HSE run on tungsten sulfide (WS4) [C2/c, monoclinic] finished: computed least direct gap = 1.88 eV, computed band gap with spin-orbit coupling = 1.86 eV
B3LYP run on Ni2In2O7 [Fd-3m] finished: computed least direct gap = 2.83 eV, density = 6.77 g/cm³, energy above competing phases = 98 meV/atom
HSE run on barium rhodium selenide (BaRh2Se4) [P21/m, monoclinic] finished: computed least direct gap = 1.95 eV, computed band gap with spin-orbit coupling = 1.68 eV
HSE run on Na3LiW2Mo4Se8 [P-1] finished: computed least direct gap = 1.85 eV, computed band gap with spin-orbit coupling = 1.77 eV
HSE run on lutetium copper oxide (LuCuO2) [R-3m, rhombohedral] finished: computed least direct gap = 4.09 eV, computed band gap with spin-orbit coupling = 3.84 eV, density = 7.65 g/cm³, energy above competing phases = -6 meV/atom
HSE run on cesium nickel platinum arsenide (Cs4NiPtAs4) [Pnnm, orthorhombic] finished: computed least direct gap = 1.76 eV, computed band gap with spin-orbit coupling = 1.52 eV
HSE run on Ca8(HTe)(OH)15 [Cm] finished: computed least direct gap = 4.35 eV
HSE run on Cs2GeSe3 [C2/m] finished: computed least direct gap = 2.79 eV